According to PBEsol, AuNiS2 (R-3m) has an elastic constant C13 of 88.05 GPa, an elastic constant C33 of 355.8 GPa, an elastic constant C44 of 16.61 GPa, a Poisson's ratio (Hill average) of 0.363, a longitudinal speed of sound in a polycrystal of 4.377 km/s and a transverse speed of sound in a polycrystal of 2.030 km/s.
According to TASK, stannite-type CuMn₂InSe₄ (-2.25% biaxial strain parallel to (001)) has a largest spin moment on one atom of 4.419 μB.
At the r²SCAN+D3(BJ)-ATM level, HfSe2 (P21/c) shows a lowest optical phonon at the zone centre (negative if imaginary) of 54.43 cm⁻¹.
At the HISS level, Ag2 Na1 Nb1 Se4 (I4̄2m) (at the lattice parameters of K₂NaNbSe₄) shows a computed band gap of 1.47 eV.
At the PET-OMAD-S (machine-learned potential) level, Nb5WSn2 (P-4m2) shows a bulk modulus of 169 GPa.
At the rVV10 level, Bi4 S7 Sn1 (P3̄m1) (uniaxial strain ∥ [112̄0]: +2.4%) (remark: without LO-TO splitting) shows a highest zone-center phonon frequency of 243 cm⁻¹.
At the PBEsol level, CoNi3Ga4Ge4 (I-42m) shows a longitudinal speed of sound in a polycrystal of 5.062 km/s, a transverse speed of sound in a polycrystal of 2.753 km/s and an elastic Debye temperature of 377.3 K.
At the revTPSS level, D022 niobium trialuminide (I4/mmm) (uniaxial strain ∥ [100]: -0.5%) shows a density of states within about 0.2 eV of the Fermi level of 0.161 states/eV per atom, a mean Fermi velocity of 2.918 10⁵ m/s, an energy relative to the unstrained cell of 0.284 meV/atom and a uniaxial stress, positive in tension of -1.099 GPa.